trigonal Ta2N (P-3m1), suspended (0001)-oriented film, 3.92 nm in thickness,, 24-atomic-layer slab, both surfaces Ta-terminated, unrelaxed spacing of 1.26 Å to the subsurface N layer, T = 300 K, transport along [11-20]; PBEsol on rescaled r2SCAN geometries (remark: not checked against measurements); ballistic conductance per width: 26.4 G₀/nm; ballistic conductance per cross-sectional area: 0.525 ×10¹⁵ S/m²; ratio to the bulk's ballistic conductance per area: 0.758; ratio to the bulk's conductivity (at the same constant relaxation time): 0.608
tetragonal Al3Ru2 (I4/mmm), suspended (110)-oriented film, 1.09 nm in thickness,, 5-monolayer film, J ∥ [1-10], 300 K; r²SCAN (remark: not checked against measurements); ballistic conductance per width (Fermi level shifted by -0.2 eV): 6.02 G₀/nm; ballistic conductance per width (Fermi level shifted by -0.1 eV): 6.18 G₀/nm; ballistic conductance per width (Fermi level shifted by +0.1 eV): 5.87 G₀/nm; ballistic conductance per width (Fermi level shifted by +0.2 eV): 5.25 G₀/nm
orthorhombic HfSi2 (Cmcm), suspended (010)-oriented film, 0.97 nm in thickness,, 6-atomic-layer slab, both surfaces Si-terminated, unrelaxed spacing of 2.10 Å to the subsurface Hf layer, T = 300 K, transport along [001]; PBEsol + non-self-consistent spin-orbit coupling on rescaled r2SCAN geometries (remark: not checked against measurements); ballistic conductance per width: 9.22 G₀/nm; ballistic conductance per cross-sectional area: 0.739 ×10¹⁵ S/m²; ratio to the bulk's ballistic conductance per area: 1.78; ratio to the bulk's conductivity (at the same constant relaxation time): 1.28
CoSi (P213), free-standing 0.76 nm thick (111) film, 12 atomic layers, unlike faces with the top one Co-terminated and cut 0.71 Å above the next Si layer, with 3 H atoms/nm² adsorbed in an ordered layer on the top face, 300 K, current along [1-21]; r²SCAN (remark: not checked against measurements; magnetic here, unlike the bulk, perhaps spuriously; functionals differ widely on its moments; very sensitive to the Fermi level); ballistic conductance per width (Fermi level shifted by -0.2 eV): 1.71 G₀/nm; ballistic conductance per width (Fermi level shifted by -0.1 eV): 1.43 G₀/nm; ballistic conductance per width (Fermi level shifted by +0.1 eV): 0.757 G₀/nm; ballistic conductance per width (Fermi level shifted by +0.2 eV): 2.01 G₀/nm
WC (P-6m2), free-standing 3.06 nm thick (11-20) film, 21 atomic layers, 300 K, current along [1-100]; RPBE on rescaled r2SCAN geometries (remark: not checked against measurements; functionals differ widely on its moments); ballistic conductance per width (Fermi level shifted by -0.2 eV): 13.2 G₀/nm; ballistic conductance per width (Fermi level shifted by -0.1 eV): 11.7 G₀/nm; ballistic conductance per width (Fermi level shifted by +0.1 eV): 10.2 G₀/nm; ballistic conductance per width (Fermi level shifted by +0.2 eV): 10.3 G₀/nm
hexagonal MoP (P-6m2), suspended (0001)-oriented film, 3.02 nm in thickness,, thickness 19 atomic layers, two Mo-terminated surfaces, plus an ordered top-side O adlayer, areal density 5.5 at./nm², T = 300 K, I ∥ [11-20]; PBEsol + non-self-consistent spin-orbit coupling on rescaled r2SCAN geometries (remark: not checked against measurements); ballistic conductance per width: 21.5 G₀/nm; ballistic conductance per cross-sectional area: 0.556 ×10¹⁵ S/m²; ratio to the bulk's ballistic conductance per area: 0.885; ratio to the bulk's conductivity (at the same constant relaxation time): 0.600; ratio to the clean film's ballistic conductance (along the same crystal direction): 0.902
HfN (Fm-3m), free-standing 1.13 nm thick (100) film, 5 atomic layers, 300 K, current along [011]; PBEsol on rescaled r2SCAN geometries (remark: not checked against measurements); ballistic conductance per width (Fermi level shifted by -0.2 eV): 14.3 G₀/nm; ballistic conductance per width (Fermi level shifted by -0.1 eV): 14.6 G₀/nm; ballistic conductance per width (Fermi level shifted by +0.1 eV): 14.2 G₀/nm; ballistic conductance per width (Fermi level shifted by +0.2 eV): 14.5 G₀/nm
cubic OsSi (Pm-3m), suspended (111)-oriented film, 2.97 nm in thickness,, 35 atomic layers, Si-terminated on both sides, T = 300 K, transport along [10-1]; r²SCAN (remark: not checked against measurements); ballistic conductance per width (Fermi level shifted by -0.2 eV): 13.8 G₀/nm; ballistic conductance per width (Fermi level shifted by -0.1 eV): 13.5 G₀/nm; ballistic conductance per width (Fermi level shifted by +0.1 eV): 14.7 G₀/nm; ballistic conductance per width (Fermi level shifted by +0.2 eV): 13.1 G₀/nm
tetragonal HfAl3 (I4/mmm), suspended (112)-oriented film, 0.23 nm in thickness,, D0₂₂ (tI8) phase, 1 atomic layer, temperature 300 K, current flowing along [11-1]; PBEsol on rescaled r2SCAN geometries (remark: not checked against measurements; the relaxation wasn't fully converged; functionals differ widely on its moments); ballistic conductance per width: 3.33 G₀/nm; ballistic conductance per cross-sectional area: 1.10 ×10¹⁵ S/m²; ratio to the bulk's ballistic conductance per area: 2.27; ratio to the bulk's conductivity (at the same constant relaxation time): 1.84
cubic Al2Au (Fm-3m), suspended (110)-oriented film, 1.7 nm in thickness,, 8-monolayer film, J ∥ [1-10], 300 K; PBEsol + non-self-consistent spin-orbit coupling on rescaled r2SCAN geometries (remark: not checked against measurements); ballistic conductance per width (Fermi level shifted by -0.2 eV): 13.5 G₀/nm; ballistic conductance per width (Fermi level shifted by -0.1 eV): 13.9 G₀/nm; ballistic conductance per width (Fermi level shifted by +0.1 eV): 13.0 G₀/nm; ballistic conductance per width (Fermi level shifted by +0.2 eV): 12.3 G₀/nm
tetragonal Ta2Si (I4/mcm), suspended (100)-oriented film, 0.72 nm in thickness,, 7 atomic layers, Si-terminated on both sides, T = 300 K, transport along [010]; r²SCAN (remark: not checked against measurements); ballistic conductance per width (Fermi level shifted by -0.2 eV): 3.63 G₀/nm; ballistic conductance per width (Fermi level shifted by -0.1 eV): 4.24 G₀/nm; ballistic conductance per width (Fermi level shifted by +0.1 eV): 4.00 G₀/nm; ballistic conductance per width (Fermi level shifted by +0.2 eV): 3.70 G₀/nm
tetragonal NbP (I41md), suspended (112)-oriented film, 1.09 nm in thickness,, 10 atomic layers thick, different top and bottom surfaces, ordered adsorption of F (3.4 atoms/nm²) on the Nb-terminated top only, conduction along [1-10] at 300 K; r²SCAN (remark: not checked against measurements; magnetic here, unlike the bulk, perhaps spuriously; functionals differ widely on its moments); ballistic conductance per width: 2.76 G₀/nm; ballistic conductance per cross-sectional area: 0.196 ×10¹⁵ S/m²; ratio to the bulk's ballistic conductance per area: 2.96; ratio to the bulk's conductivity (at the same constant relaxation time): 1.21; share of the ballistic conductance in the majority spin channel: 63 %; ratio to the clean film's ballistic conductance (along the same crystal direction): 1.13
Mo3Al (Pm-3n), free-standing 1.18 nm thick (100) film, 9 atomic layers, both faces Al/Mo-terminated, 300 K, current along the less conductive in-plane <100> axis; r²SCAN (remark: not checked against measurements); ballistic conductance per width (Fermi level shifted by -0.2 eV): 9.84 G₀/nm; ballistic conductance per width (Fermi level shifted by -0.1 eV): 9.38 G₀/nm; ballistic conductance per width (Fermi level shifted by +0.1 eV): 8.63 G₀/nm; ballistic conductance per width (Fermi level shifted by +0.2 eV): 9.21 G₀/nm
ScAl (Pm-3m), free-standing 0.49 nm thick (111) film, 5 atomic layers, both faces Al-terminated, 300 K, current along [10-1]; r²SCAN (remark: not checked against measurements; partly reconstructed from the ideal cut; magnetic here, unlike the bulk, perhaps spuriously; functionals differ widely on its moments); ballistic conductance per width: 2.64 G₀/nm; ballistic conductance per cross-sectional area: 0.421 ×10¹⁵ S/m²; ratio to the bulk's ballistic conductance per area: 1.09; ratio to the bulk's conductivity (at the same constant relaxation time): 0.704; share of the ballistic conductance in the majority spin channel: 45 %
hexagonal IrAl3 (P63/mmc), suspended (0001)-oriented film, 0.77 nm in thickness,, 6 atomic planes, both surfaces ending in Al 1.32 Å above the adjacent Al/Ir plane as cut, [1-100] transport direction, at 300 K; r²SCAN (remark: not checked against measurements; magnetic here, unlike the bulk, perhaps spuriously; another spin state competes); ballistic conductance per width (Fermi level shifted by -0.2 eV): 5.57 G₀/nm; ballistic conductance per width (Fermi level shifted by -0.1 eV): 5.86 G₀/nm; ballistic conductance per width (Fermi level shifted by +0.1 eV): 5.22 G₀/nm; ballistic conductance per width (Fermi level shifted by +0.2 eV): 4.82 G₀/nm
tetragonal MoSi2 (I4/mmm), suspended (110)-oriented film, 2.27 nm in thickness,, 10-monolayer film, J ∥ [1-1-1], 300 K; RPBE on rescaled r2SCAN geometries (remark: not checked against measurements); ballistic conductance per width: 7.52 G₀/nm; ballistic conductance per cross-sectional area: 0.255 ×10¹⁵ S/m²; ratio to the bulk's ballistic conductance per area: 1.76; ratio to the bulk's conductivity (at the same constant relaxation time): 1.05